DFT results

At the PBEsol level, Cu₂PdLa₄Si₃HCl (#160) shows a heat of formation of -0.92 eV per atom.